At the PBEsol level, GaN, layered hexagonal, buckling suppressed by constraint, cation-site dopants Ca (25%) and Hf (25%) (relaxed lattice parameters and positions (zero stress), one Ga$_{24}$Ca$_{12}$Hf$_{12}$N$_{48}$ SQS, no configurational averaging) (remark: not checked against measurements) shows an a-axis lattice constant of 3.603 Å and a lattice constant c of 4.652 Å.
At the r2SCAN+rVV10 level, anatase TiO2 with 4 In for Ti and 4 Ta for Ti in 8 formula units (lowest arrangement found, stress-free, space group P2/c, the ideal anatase cell's axes a ≤ b) (remark: not checked against measurements) shows an a-axis lattice constant of 3.959 Å, a lattice constant b of 3.959 Å, a lattice parameter c of 10.507 Å, a V/Z of 41.16 Å³ and a largest deviation of α, β or γ from 90° of 0.6 degrees.
According to LDA, wurtzite GaN containing 4.17 at.% boron relative to total cations ((0001) film, biaxial strain ε = -2%, one quasi-random cation arrangement in a Ga$_{46}$B$_2$N$_{48}$ cell) (remark: not checked against measurements) has an a-axis lattice constant of 3.064 Å and a lattice constant c of 5.150 Å.
According to r²SCAN, orthorhombic HfNiSi (Pnma) (lattice parameters b < a < c) has a cell parameter a of 6.393 Å, a lattice constant b of 3.771 Å and a lattice parameter c of 7.179 Å.